Simulation summary

crystal; case; method; remark; electron affinity (EA) [eV]
W4Se7S; sheet; GGA-PBE; doubtful; 3.40
WMoO6; sheet, +1% biaxial strain in its plane; GGA-PBEsol; doubtful; 7.58
HfSnS4; sheet; r²SCAN; -; 6.18
Sc2 Se1 Te2; 2D form; GGA-PBE; -; 4.89
Sb1 Sc1 Se1 Te2; 2D form; HSEsol; doubtful; 3.55
SnO2 (tin dioxide); 2D form; rSCAN; -; 5.45
PbSe (lead selenide); 2D form; GGA-PBEsol; -; 3.30
GeSe (germanium selenide); 2D form, +3% uniaxial strain along a shortest lattice vector; HSE; doubtful: the k-points may have missed a band edge, or a crossing of bands; 3.33